We ran r²SCAN on CuF2O2PbSr [Cmcm] and found that its density of states within about 0.4 eV of the Fermi level is 0.155 states/eV per atom and its energy of mixing from Sr2CuO2F2 and Pb2CuO2F2 in the I4/mmm structure is -6.200 meV/atom.
When Ce2CoLa4Sn2 [Amm2] is calculated with mBEEF, the density of states within about 0.4 eV of the Fermi level is 1.426 states/eV per atom, the spin polarisation near the Fermi level is 37.58 % and the largest spin moment on one atom is 1.166 μB.